Simulation summary

Within hybrid DFT (HSE06), La on Zr's site next to a vacancy of O in HfZrO4 [Pc] (on the O site with 1 Hf + 2 Zr neighbours at a mean 2.11 Å, net spin 1 μB at charge 0 and 0 μB at charge -1) (remark: the host also self-traps holes; such energies were too low in their lab check) is found to have a vertical emission energy if radiative (hole capture at charge -1) of 3.71 eV and a vertical photoionization energy (hole release from charge 0) of 5.36 eV.
Au on Si's site next to Ga on Si's site in diamond cubic Si [Fd-3m] (net spin 2 μB at charge 0 and 1 μB at charge -1) was studied in hybrid DFT (HSE06) (remark: the spin is unsure; such energies were too low in their lab check), where its vertical emission energy if radiative (electron capture at charge 0) equals 0.33 eV, its vertical photoionization energy (electron release from charge -1) equals 0.63 eV, its vertical emission energy if radiative (hole capture at charge -1) equals 0.51 eV and its vertical photoionization energy (hole release from charge 0) equals 0.81 eV.
Within DD-r2SCAN, a Bi_Zr center in monoclinic ZrO₂ [P2₁/c] (spin state with total moment 1 μB for defect charge 0 and 0 μB for defect charge -1) (remark: one charge is never the lowest (negative U); such values missed their lab check) is found to have a vertical emission energy if radiative (electron capture at charge 0) of 2.80 eV and a vertical photoionization energy (electron release from charge -1) of 4.67 eV.
A Tc_In center in c-In₂O₃ (at the In site with 6 O neighbors (average distance 2.19 Å), spin moment 2 μB in the +2 charge state and 3 μB in the +1 charge state, with the +1 charge state in a metastable structure) was studied in DD-r2SCAN (remark: such values missed their lab check), where its vertical emission energy if radiative (electron capture at charge +2) equals 0.36 eV and its vertical photoionization energy (electron release from charge +1) equals 2.76 eV.
Within DD-r2SCAN, the Hᵢ-V_N complex in β-Si₃N₄ (at the N site with 3 Si neighbors (average distance 1.73 Å), spin moment 1 μB in the +1 charge state and 0 μB in the 0 charge state, with the 0 charge state in a metastable structure) (remark: one charge is never the lowest (negative U); a lower electronic state was found; such values missed their lab check) is found to have a vertical emission energy if radiative (electron capture at charge +1) of 2.90 eV, a vertical photoionization energy (electron release from charge 0) of 5.99 eV, a vertical emission energy if radiative (hole capture at charge 0) of 0.97 eV and a vertical photoionization energy (hole release from charge +1) of 4.05 eV.
The V_O-Ca_Ga complex in beta-Ga₂O₃ (Ga site with 4 O neighbours at a mean 1.84 Å and O site with 3 Ga neighbours at a mean 1.91 Å, magnetic moment 2 μ_B at q = +3 and 1 μ_B at q = +2) was studied in DD-r2SCAN (remark: such values missed their lab check), where its vertical emission energy if radiative (electron capture at charge +3) equals 2.92 eV.
Within DD-r2SCAN, B on C's site in 3C-SiC [F-43m] (net spin 2 μB at charge +1 and 1 μB at charge 0) (remark: such values missed their lab check) is found to have a vertical emission energy if radiative (electron capture at charge +1) of 1.91 eV, a vertical photoionization energy (electron release from charge 0) of 2.60 eV and a vertical photoionization energy (hole release from charge +1) of 0.70 eV.